[r2SCAN meta-GGA] tetragonal Ti2CuHg (P4mm, no. 99): ρ = 9.09 g cm⁻³, energy of cohesion = 3.55 eV atom⁻¹, total DOS at the Fermi energy = 0.469 per eV per atom
[r2SCAN meta-GGA] rhombohedral Ca2Ag17 (R-3m, no. 166), (01-12) slab: surface energy σ = 0.9 J/m²
[r2SCAN+rVV10] tetragonal tin(IV) selenide (I-42d, no. 122): shear modulus of elasticity = 11 GPa, tensile modulus = 28 GPa
[r2SCAN meta-GGA] tetragonal NaZn2AlTe4 (I-4, no. 82), (1 1 0) slab: surface energy σ = 0.3 J/m²
[r2SCAN meta-GGA] trigonal PtTi4Te8 (P-3m1, no. 164): volume = 26 Å³/atom
[r2SCAN meta-GGA] Li2CuGeS4 (I-42m) (remark: the magnetic order is undecided): magnetization M = 0.1 μB per atom
[r2SCAN meta-GGA] Zn3Ga4N6 (P63mc): shear modulus of elasticity = 90 GPa, tensile modulus = 231 GPa
[HSE06 hybrid DFT] rhombohedral MgZn4Al6TiO16 (R-3m, no. 166): computed electronic band gap = 4.3 eV